[r²SCAN with a full core hole] a-InGaZnO (In:Ga:Zn = 2:3:1), O atom (neighbours Ga at 1.82 Å (which has 4 O), Ga at 1.93 Å (5 O), In at 2.19 Å (5 O), Zn at 2.31 Å (5 O); 2.58 Å from the defect) at an O vacancy (charge +2; the missing O was bonded to 2 In, 1 Ga and 1 Zn; nearest metals In at 2.3 Å, Zn at 2.3 Å, In at 2.9 Å, Ga at 2.9 Å and Ga at 3.4 Å) (remark: such values missed their lab check; a learned potential made the glass): ΔE_onset (O K-edge XAS, relative to the same atom without the defect) = -0.01 eV, O K-edge absorption centroid shift relative to the same atom without the defect = 0.12 eV
[LAK with a full core hole on r²SCAN geometries] indium gallium oxide (amorphous, 2 In per 1 Ga), O atom (of a hydroxyl; neighbours In at 2.11 Å (which has 5 O), In at 2.25 Å (5 O), In at 2.31 Å (6 O); H at 0.989 Å; 0.99 Å from the defect) at interstitial H (charge +1; as a hydroxyl; nearest metals In at 2.5 Å, In at 2.6 Å, Ga at 2.6 Å, In at 2.6 Å and In at 2.7 Å) (remark: such values missed their lab check; a learned potential made the glass): ΔE_onset (O K-edge XAS, relative to the same atom without the defect) = 2.32 eV, O K-edge absorption centroid shift relative to the same atom without the defect = 0.81 eV
[r²SCAN with a full core hole] gallium zinc oxide (amorphous, 1 Ga per 2 Zn), O atom (neighbours Ga at 1.87 Å (which has 4 O), Ga at 1.95 Å (4 O), Zn at 2.07 Å (4 O), Zn at 2.16 Å (4 O); 2.89 Å from the defect) at an O vacancy (charge +2; the missing O was bonded to 3 Zn; nearest metals Zn at 2.1 Å, Zn at 2.7 Å, Zn at 2.7 Å, Ga at 3.2 Å and Zn at 3.3 Å) (remark: such values missed their lab check; a learned potential made the glass; includes a lasting rearrangement of the glass): ΔE_onset (O K-edge XAS, relative to the same atom without the defect) = -0.15 eV, O K-edge absorption centroid shift relative to the same atom without the defect = -0.06 eV
[r²SCAN with a full core hole] indium gallium oxide (amorphous, 1 In per 2 Ga), O atom (neighbours Ga at 1.81 Å (which has 4 O), Ga at 1.95 Å (5 O), In at 2.22 Å (6 O); 2.66 Å from the defect) at an O vacancy (charge 0; the missing O was bonded to 1 In and 3 Ga; nearest metals Ga at 1.6 Å, Ga at 1.7 Å, Ga at 2.3 Å, In at 2.7 Å and Ga at 3.2 Å) (remark: such values missed their lab check; a learned potential made the glass): ΔE_onset (O K-edge XAS, relative to the same atom without the defect) = -0.54 eV, O K-edge absorption centroid shift relative to the same atom without the defect = -0.18 eV
[r²SCAN with a full core hole] indium gallium oxide (amorphous, 3 In per 1 Ga), O atom (neighbours In at 2.12 Å (which has 5 O), In at 2.22 Å (6 O), In at 2.26 Å (6 O), In at 2.26 Å (6 O); 2.33 Å from the defect) at an O vacancy (charge +2; the missing O was bonded to 2 In and 1 Ga; nearest metals Ga at 2.3 Å, In at 2.5 Å, In at 2.5 Å, Ga at 2.6 Å and In at 2.9 Å) (remark: such values missed their lab check; a learned potential made the glass): ΔE_onset (O K-edge XAS, relative to the same atom without the defect) = -0.02 eV, O K-edge absorption centroid shift relative to the same atom without the defect = -0.29 eV
[r²SCAN with a full core hole] indium gallium oxide (amorphous, 1 In per 1 Ga), O atom (neighbours In at 2.08 Å (which has 5 O), In at 2.10 Å (6 O), In at 2.13 Å (5 O); 2.38 Å from the defect) at an O vacancy (charge +2; the missing O was bonded to 3 In and 1 Ga; nearest metals In at 2.1 Å, Ga at 2.2 Å, In at 2.3 Å, In at 2.6 Å and Ga at 3.4 Å) (remark: such values missed their lab check; a learned potential made the glass): ΔE_onset (O K-edge XAS, relative to the same atom without the defect) = -0.48 eV, O K-edge absorption centroid shift relative to the same atom without the defect = 0.28 eV
[r²SCAN with a full core hole] low-density a-InGaZnO₄ (ρ = 4.75 g/cm³), O atom (neighbours In at 2.08 Å (which has 4 O), In at 2.09 Å (5 O), In at 2.13 Å (3 O); 2.43 Å from the defect) at an O vacancy (charge 0; the missing O was bonded to 2 In and 1 Ga; nearest metals In at 1.5 Å, Ga at 1.7 Å, Zn at 2.5 Å, In at 2.7 Å and Ga at 3.0 Å) (remark: such values missed their lab check; a learned potential made the glass; includes a lasting rearrangement of the glass): ΔE_onset (O K-edge XAS, relative to the same atom without the defect) = 0.03 eV, O K-edge absorption centroid shift relative to the same atom without the defect = -0.27 eV
[LAK with a full core hole on r²SCAN geometries] amorphous In-Zn oxide (In:Zn = 1:3), O atom (neighbours Zn at 1.89 Å (which has 3 O), Zn at 2.07 Å (4 O), In at 2.17 Å (6 O), In at 2.26 Å (5 O); 2.56 Å from the defect) at an O vacancy (charge +2; the missing O was bonded to 1 In and 3 Zn; nearest metals Zn at 2.2 Å, Zn at 2.2 Å, In at 2.6 Å, Zn at 2.6 Å and Zn at 3.5 Å) (remark: such values missed their lab check; a learned potential made the glass): ΔE_onset (O K-edge XAS, relative to the same atom without the defect) = -0.08 eV, O K-edge absorption centroid shift relative to the same atom without the defect = 0.21 eV
[r²SCAN with a full core hole] indium gallium oxide (amorphous, 1 In per 5 Ga), O atom (of a hydroxyl; neighbours Ga at 2.10 Å (which has 6 O), In at 2.13 Å (6 O), In at 2.33 Å (5 O); H at 0.980 Å; 0.98 Å from the defect) at interstitial H (charge +1; as a hydroxyl; nearest metals Ga at 2.3 Å, In at 2.4 Å, Ga at 2.5 Å, In at 2.7 Å and Ga at 2.8 Å) (remark: such values missed their lab check; a learned potential made the glass): ΔE_onset (O K-edge XAS, relative to the same atom without the defect) = 2.20 eV, O K-edge absorption centroid shift relative to the same atom without the defect = 0.85 eV
[r²SCAN with half a core hole] amorphous In-Ga-Zn oxide (In:Ga:Zn = 1:3:2), O atom (neighbours Ga at 1.94 Å (which has 4 O), Zn at 1.98 Å (4 O), Ga at 1.99 Å (6 O); 2.19 Å from the defect) at an O vacancy (charge 0; the missing O was bonded to 3 Ga; nearest metals Ga at 1.6 Å, Ga at 2.5 Å, Zn at 2.6 Å, Ga at 2.6 Å and Ga at 3.3 Å) (remark: such values missed their lab check; a learned potential made the glass): ΔE_onset (O K-edge XAS, relative to the same atom without the defect) = 0.15 eV, O K-edge absorption centroid shift relative to the same atom without the defect = 0.05 eV
[LAK with a full core hole on r²SCAN geometries] a-InGaZnO (In:Ga:Zn = 1:3:6), O atom (neighbours Zn at 1.91 Å (which has 4 O), In at 2.09 Å (5 O), In at 2.10 Å (5 O); 1.72 Å from the defect) at an O vacancy (charge +2; the missing O was bonded to 3 In and 1 Zn; nearest metals Zn at 2.4 Å, In at 2.4 Å, In at 2.5 Å, In at 2.7 Å and In at 2.9 Å) (remark: such values missed their lab check; a learned potential made the glass; includes a lasting rearrangement of the glass): ΔE_onset (O K-edge XAS, relative to the same atom without the defect) = -0.69 eV, O K-edge absorption centroid shift relative to the same atom without the defect = 0.39 eV
[r²SCAN with a full core hole] In₂O₃ in the amorphous phase, O atom (neighbours In at 2.11 Å (which has 6 O), In at 2.13 Å (6 O), In at 2.20 Å (5 O), In at 2.35 Å (6 O); 2.3 Å from the defect) at an O vacancy (charge +2; the missing O was bonded to 4 In; nearest metals In at 2.1 Å, In at 2.3 Å, In at 2.6 Å, In at 2.7 Å and In at 3.3 Å) (remark: such values missed their lab check; a learned potential made the glass): ΔE_onset (O K-edge XAS, relative to the same atom without the defect) = 0.02 eV, O K-edge absorption centroid shift relative to the same atom without the defect = 0.19 eV
[r²SCAN with half a core hole] a-InGaZnO (In:Ga:Zn = 2:1:3), O atom (of a hydroxyl; neighbours Ga at 2.02 Å (which has 6 O), Zn at 2.08 Å (4 O); H at 0.987 Å; 0.99 Å from the defect) at interstitial H (charge +1; as a hydroxyl; nearest metals Zn at 2.3 Å, Ga at 2.5 Å, Ga at 2.6 Å, In at 2.6 Å and In at 2.9 Å) (remark: such values missed their lab check; a learned potential made the glass): ΔE_onset (O K-edge XAS, relative to the same atom without the defect) = 1.52 eV, O K-edge absorption centroid shift relative to the same atom without the defect = 0.72 eV
[r²SCAN with half a core hole] indium zinc oxide (amorphous, 1 In per 2 Zn), O atom (of a hydroxyl; neighbours In at 2.17 Å (which has 5 O), In at 2.33 Å (6 O), In at 2.34 Å (5 O); H at 0.970 Å; 0.97 Å from the defect) at interstitial H (charge +1; as a hydroxyl; nearest metals In at 2.5 Å, In at 2.5 Å, In at 2.6 Å, In at 2.7 Å and In at 3.5 Å) (remark: such values missed their lab check; a learned potential made the glass; includes a lasting rearrangement of the glass): ΔE_onset (O K-edge XAS, relative to the same atom without the defect) = 2.32 eV, O K-edge absorption centroid shift relative to the same atom without the defect = 1.27 eV
[LAK with a full core hole on r²SCAN geometries] Ga₂O₃ in the amorphous phase, O atom (of a hydroxyl; neighbours Ga at 1.87 Å (which has 4 O), Ga at 2.22 Å (5 O); H at 0.969 Å; 0.97 Å from the defect) at interstitial H (charge +1; as a hydroxyl; nearest metals Ga at 2.4 Å, Ga at 2.7 Å, Ga at 3.1 Å, Ga at 3.3 Å and Ga at 3.3 Å) (remark: such values missed their lab check; a learned potential made the glass): ΔE_onset (O K-edge XAS, relative to the same atom without the defect) = 0.82 eV, O K-edge absorption centroid shift relative to the same atom without the defect = 0.70 eV
[r²SCAN with half a core hole] gallium zinc oxide (amorphous, 5 Ga per 1 Zn), O atom (of a hydroxyl; neighbours Ga at 1.88 Å (which has 4 O), Ga at 1.91 Å (5 O); H at 0.997 Å; 1.0 Å from the defect) at interstitial H (charge +1; as a hydroxyl; nearest metals Ga at 2.5 Å, Ga at 2.6 Å, Ga at 2.6 Å, Ga at 2.7 Å and Ga at 3.3 Å) (remark: such values missed their lab check; a learned potential made the glass; includes a lasting rearrangement of the glass): ΔE_onset (O K-edge XAS, relative to the same atom without the defect) = 0.90 eV, O K-edge absorption centroid shift relative to the same atom without the defect = 1.36 eV
[r²SCAN with half a core hole] a-InGaZnO (In:Ga:Zn = 1:2:1), O atom (neighbours Ga at 1.87 Å (which has 4 O), Zn at 2.08 Å (4 O), In at 2.18 Å (6 O), In at 2.40 Å (6 O); 2.6 Å from the defect) at an O vacancy (charge +2; the missing O was bonded to 1 In and 2 Ga; nearest metals In at 2.4 Å, Ga at 2.4 Å, Zn at 2.7 Å, Zn at 2.8 Å and Zn at 3.0 Å) (remark: such values missed their lab check; a learned potential made the glass): ΔE_onset (O K-edge XAS, relative to the same atom without the defect) = -0.24 eV, O K-edge absorption centroid shift relative to the same atom without the defect = -0.32 eV
[r²SCAN with a full core hole] indium zinc oxide (amorphous, 5 In per 1 Zn), O atom (of a hydroxyl; neighbours In at 2.20 Å (which has 6 O), In at 2.23 Å (6 O), In at 2.29 Å (6 O); H at 0.995 Å; 1.0 Å from the defect) at interstitial H (charge +1; as a hydroxyl; nearest metals In at 2.6 Å, In at 2.7 Å, In at 2.7 Å, In at 2.8 Å and In at 3.0 Å) (remark: such values missed their lab check; a learned potential made the glass): ΔE_onset (O K-edge XAS, relative to the same atom without the defect) = 2.18 eV, O K-edge absorption centroid shift relative to the same atom without the defect = 1.14 eV
[r²SCAN with a full core hole] indium zinc oxide (amorphous, 1 In per 5 Zn), O atom (of a hydroxyl; neighbours Zn at 1.97 Å (which has 4 O), Zn at 2.01 Å (4 O), Zn at 2.06 Å (4 O); H at 1.006 Å; 1.01 Å from the defect) at interstitial H (charge +1; as a hydroxyl; nearest metals Zn at 2.2 Å, Zn at 2.3 Å, Zn at 2.4 Å, Zn at 2.5 Å and Zn at 2.6 Å) (remark: such values missed their lab check; a learned potential made the glass): ΔE_onset (O K-edge XAS, relative to the same atom without the defect) = 1.94 eV, O K-edge absorption centroid shift relative to the same atom without the defect = 0.98 eV
[r²SCAN with a full core hole] a-InGaZnO (In:Ga:Zn = 3:2:1), O atom (neighbours Ga at 1.92 Å (which has 3 O), In at 2.13 Å (6 O), In at 2.16 Å (5 O); 3.0 Å from the defect) at an O vacancy (charge 0; the missing O was bonded to 3 In and 1 Ga; nearest metals Ga at 1.4 Å, In at 1.8 Å, In at 2.3 Å, In at 2.9 Å and Ga at 3.7 Å) (remark: such values missed their lab check; a learned potential made the glass; the structure isn't a minimum in HSE06): ΔE_onset (O K-edge XAS, relative to the same atom without the defect) = -0.60 eV, O K-edge absorption centroid shift relative to the same atom without the defect = 0.23 eV
[r²SCAN with a full core hole] a-InGaZnO (In:Ga:Zn = 1:4:1), O atom (neighbours Ga at 1.86 Å (which has 5 O), Ga at 2.05 Å (5 O), In at 2.13 Å (5 O); 1.92 Å from the defect) at an O vacancy (charge +2; the missing O was bonded to 3 Ga; nearest metals Ga at 1.8 Å, Ga at 2.1 Å, Ga at 2.3 Å, In at 2.8 Å and Ga at 3.3 Å) (remark: such values missed their lab check; a learned potential made the glass; includes a lasting rearrangement of the glass): ΔE_onset (O K-edge XAS, relative to the same atom without the defect) = 0.57 eV, O K-edge absorption centroid shift relative to the same atom without the defect = 0.23 eV